Crystal, Symmetry, System, Method, Remark, Result
Ta2VIr3Rh3Zn3, "Imm2, No. 44", -, LDA, doubtful: it includes the strain energy of another functional's geometry, alloy formation enthalpy from the I-4m2 parent compounds TaIrRhZn and VIrRhZn 0.752 meV per atom
BaRh2As2, "I4/mmm, No. 139", cell parameters taken from BaRh2P2, r2SCAN, without LO-TO splitting, top zone-centre optical mode 280 cm-1
LaO2, "Amm2, No. 38", -, r2SCAN, -, ρ 6.126 g/cc; average nearest-neighbor distance 2.084 Å; length of lattice vector a 4.300 Å; cell parameter along the b axis 3.744 Å; c 11.51 Å; shortest La–X distance (X any atom) 2.370 Å
Sn2Ge3Se6, "C2, No. 5", -, PBEsol, -, lowest zone-centre optic mode frequency (negative when imaginary) 40.73 cm-1
CuInTe2, I-42d, -0.5% biaxial strain in the (110) plane, PBEsol+D3, -, strain energy 0.463 meV per atom; avg. in-plane stress (+ = tension) -0.472 GPa
Al2BP3, "Imm2, No. 44", biaxially strained by +0.75% in the (001) plane, HSE06, -, calculated electronic band gap 1.60 eV
AgCs2AlF6, Fm-3m, on the lattice of AgTl2AlF6, HSE06+BSE, -, binding energy of the first direct exciton 2.494 eV; n_BSE(589 nm) 1.624
Cs2KCoH6, "Fm-3m, No. 225", -, r2SCAN, -, electron effective mass m* 1.09 m_0